Computed values

We ran r2SCAN+rVV10 on MoO2Cl2 adsorbed on a full inhibitor layer of iodoethane (bound by EtI → C2H5* + I*; 1.7 per nm²) on pristine TiN(100) (lateral cell area: 1.78 nm²) and found that its shortest distance from the molecule's Cl to the surface's Ti is 2.41 Å, its shortest distance from the molecule's O to the surface's Ti is 1.90 Å, its height of the precursor's Mo above the undisturbed layer's top heavy atom is -0.4 Å and its net Bader charge of the adsorbed molecule is -1.14 e.